Calculated properties

Within r²SCAN+D3(BJ), BiBr<sub>3</sub> (space group P6<sub>3</sub>22, no. 182) (-4.5% (0001) biaxial strain) is found to have a hole effective mass (harmonic mean over directions) of 1.752 mₑ, an elastic strain energy of 18.47 meV atom⁻¹ and a mean biaxial stress (tension positive) of -2.086 GPa.
Within DFT-r2SCAN, ordered Ga<sub>0.8</sub>In<sub>0.2</sub>N (space group R-3m, no. 166) (remark: doubtful) is found to have a hole effective mass (harmonic mean over directions) of 0.636 mₑ.
YGa2AlN4 (space group Pm) was studied in LAK, where its hole effective mass (harmonic mean over directions) equals 1.633 mₑ.
TlAlF4 (space group I4/mcm) (+1.5% biaxial strain in the (110) plane, other dimensions held) was studied in DFT-PBE (remark: doubtful), where its hole effective mass (harmonic mean over directions) equals 1.317 mₑ.
Within DFT-PBEsol, defect chalcopyrite HgAl<sub>2</sub>S<sub>4</sub> (with the lattice vectors of HgGa<sub>2</sub>S<sub>4</sub>) (remark: doubtful) is found to have a hole effective mass (harmonic mean over directions) of 1.853 mₑ.
Within SCAN, BaPbHf<sub>2</sub>O<sub>6</sub> (space group Pmm2, no. 25) (+2.4% strain along the [001] axis, no transverse cell relaxation) (remark: doubtful) is found to have a hole effective mass (harmonic mean over directions) of 1.808 mₑ.
Within DFT (LDA), ordered Sc<sub>0.875</sub>In<sub>0.125</sub>N (space group C2/m, no. 12) (uniaxially strained by +1.5% along [010]) is found to have a hole effective mass (harmonic mean over directions) of 0.370 mₑ.
InGa<sub>5</sub>N<sub>6</sub> (space group Cm, no. 8) (+1% (001) biaxial strain, out-of-plane dimension fixed) was studied in DFT-PBEsol, where its hole effective mass (harmonic mean over directions) equals 0.366 mₑ, its elastic strain energy equals 2.846 meV atom⁻¹ and its mean biaxial stress (tension positive) equals 3.917 GPa.
Within DFT-PBEsol, SrPbHfTiO<sub>6</sub> (space group Pmm2, no. 25) (uniaxially strained by -2.4% along [100]) is found to have a hole effective mass (harmonic mean over directions) of 0.519 mₑ, an elastic strain energy of 5.498 meV atom⁻¹ and an axial stress under uniaxial loading (tensile positive) of -5.446 GPa.
BaCa<sub>2</sub>Sn<sub>3</sub>O<sub>9</sub> (space group P4/mmm, no. 123) (with the lattice vectors of BaSr<sub>2</sub>Sn<sub>3</sub>O<sub>9</sub>) was studied in vdW-DF-cx, where its hole effective mass (harmonic mean over directions) equals 1.528 mₑ.
Within r²SCAN+D4, ordered InTe<sub>0.25</sub>Se<sub>0.25</sub>S<sub>0.5</sub> (space group P3m1, no. 156) is found to have a hole effective mass (harmonic mean over directions) of 0.327 mₑ.
trigonal LiNbO<sub>3</sub> was studied in LDA+U, where its hole effective mass (harmonic mean over directions) equals 1.833 mₑ.
ordered Hg<sub>0.2</sub>Zn<sub>0.8</sub>Se<sub>0.8</sub>Te<sub>0.2</sub> (space group Imm2, no. 44) (+2.4% (001) biaxial strain) was studied in DFT-PBE, where its hole effective mass (harmonic mean over directions) equals 0.125 mₑ, its elastic strain energy equals 5.261 meV atom⁻¹ and its mean biaxial stress (tension positive) equals 1.385 GPa.
Within DFT-PBE, HfZrTiSiO<sub>8</sub> (space group I-4m2, no. 119) (+1% (110) biaxial strain) is found to have a hole effective mass (harmonic mean over directions) of 4.265 mₑ, an elastic strain energy of 1.931 meV atom⁻¹ and a mean biaxial stress (tension positive) of 2.806 GPa.
Within DFT-PBE, MoSeTe (space group P-6m2) (remark: doubtful) is found to have a hole effective mass (harmonic mean over directions) of 0.981 mₑ.
Nb2O5 (space group Pbam) (+1% uniaxial strain along [010]) was studied in revTPSS (remark: doubtful), where its hole effective mass (harmonic mean over directions) equals 3.849 mₑ.
ordered ZrNCl<sub>0.5</sub>Br<sub>0.5</sub> (space group Pmm2, no. 25) was studied in PBE+D3(BJ) (remark: doubtful), where its hole effective mass (harmonic mean over directions) equals 0.682 mₑ.
ilmenite-type MgGeO3 (space group R-3) was studied in DFT-PBE (remark: doubtful), where its hole effective mass (harmonic mean over directions) equals 2.053 mₑ.
Within DFT-PBE, BaZnOSe (space group Pm, no. 6) is found to have a hole effective mass (harmonic mean over directions) of 0.633 mₑ.
Within revTPSS, ordered Ba<sub>0.25</sub>Ca<sub>0.75</sub>O (space group C2/m, no. 12) is found to have a hole effective mass (harmonic mean over directions) of 0.931 mₑ.
GeSi9 (space group Cm) (at 6 GPa) was studied in DFT-PBEsol, where its hole effective mass (harmonic mean over directions) equals 0.215 mₑ.
Within DFT-PBEsol, GaAl<sub>5</sub>N<sub>6</sub> (space group R3, no. 146) is found to have a hole effective mass (harmonic mean over directions) of 0.679 mₑ, an isotropic shear modulus μ (Hill approximation) of 117.4 GPa, a Hill-averaged Young's modulus of 294.5 GPa, an elastic modulus C<sub>11</sub> of 374.1 GPa and an elastic modulus C<sub>12</sub> of 135.7 GPa.
monoclinic HfO<sub>2</sub> was studied in GLLB-SC (remark: doubtful), where its hole effective mass (harmonic mean over directions) equals 4.054 mₑ.
Within DFT-PBE, ordered GeSn<sub>1.5</sub>Si<sub>0.5</sub>N<sub>4</sub> (space group Pm, no. 6) (+1.5% (100) biaxial strain, out-of-plane dimension fixed) (remark: doubtful) is found to have a hole effective mass (harmonic mean over directions) of 2.262 mₑ.
Within DFT-PBEsol, BaSrZr2O6 (space group P4/mmm) (+3.6% shear strain between [100] and [001]) is found to have a hole effective mass (harmonic mean over directions) of 1.247 mₑ, an elastic strain energy of 4.592 meV atom⁻¹ and a shear component of the stress tensor of 2.843 GPa.
InHgAsS<sub>3</sub> (space group Cc, no. 9) (+0.75% (001) biaxial strain) was studied in DFT-PBE, where its hole effective mass (harmonic mean over directions) equals 0.571 mₑ, its elastic strain energy equals 0.086 meV atom⁻¹ and its mean biaxial stress (tension positive) equals 0.108 GPa.
Within DFT-r2SCAN, ordered Hf<sub>0.25</sub>Zr<sub>0.75</sub>O<sub>2</sub> (space group P1, no. 1) (remark: doubtful) is found to have a hole effective mass (harmonic mean over directions) of 2.613 mₑ.
LaOH (space group Fddd, no. 70) (under 12 GPa pressure) was studied in optB88-vdW, where its hole effective mass (harmonic mean over directions) equals 1.079 mₑ.
Within DFT-PBEsol, ZrSiO4 (space group I41/a) (on the lattice of ZrGeO4) (remark: doubtful) is found to have a hole effective mass (harmonic mean over directions) of 1.536 mₑ.
Within vdW-DF, MgTiO3 (space group P4mm) (remark: doubtful) is found to have a hole effective mass (harmonic mean over directions) of 1.411 mₑ.
Within DFT-PBEsol, Pb<sub>7</sub>SSe<sub>3</sub>Te<sub>3</sub> (space group Cm, no. 8) (remark: doubtful: the gap is so narrow that the bands may be inverted) is found to have a hole effective mass (harmonic mean over directions) of 0.110 mₑ.
CdSnO3 (space group R32) (+3% biaxial strain in the (0001) plane, other dimensions held) was studied in DFT-PBEsol (remark: doubtful: the gap is so narrow that the bands may be inverted), where its hole effective mass (harmonic mean over directions) equals 2.079 mₑ.